{"formula": "rutile-type IrO₂", "case": "(001) biaxial strain, ε = +1.5%", "xc": "MACE-MPA-0 (machine-learned potential)", "lowest optical phonon at the zone centre (negative if imaginary) [cm⁻¹]": 133.0}
{"formula": "YSc2Ga3N6", "sg": "P3m1", "xc": "r²SCAN", "calculated band gap [eV]": 1.2}
{"formula": "CdMg₂O₆Zn₃", "sg": "P3m1", "case": "(112̄0) biaxial strain, ε = +2%", "xc": "HSE06@PBE", "calculated band gap [eV]": 2.6}
{"formula": "Ga₇InSSe₇", "sg": "P3m1", "xc": "PBE+D3(BJ)", "calculated smallest direct gap [eV]": 0.766}